{"compound": "aqueous half-reaction [MoO2F(OH)(H2O)2] + H⁺ + e⁻ ⇌ [MoOF(OH)2(H2O)2]", "method": "PBE0-D3(BJ)/SMD//B3LYP-D4 with no outer waters", "remark": "the same calculation in ωB97M-V/SMD missed its lab check; the method's mean absolute error on like measurements is 0.38 V", "standard electrode potential relative to the standard hydrogen electrode (SHE) [V]": 0.09}
{"compound": "aqueous half-reaction [Sn(OH)3(H2O)3]⁺ + 2 H⁺ + 2 e⁻ ⇌ [Sn(OH)(H2O)3]⁺ + 2 H2O", "method": "DLPNO-CCSD(T)/CBS//B3LYP-D4 plus ωB97M-V/SMD solvation with no outer waters", "remark": "the same calculation in ωB97M-V/SMD missed its lab check; the method's mean absolute error on like measurements is 0.29 V", "standard electrode potential relative to the standard hydrogen electrode (SHE) [V]": 0.34}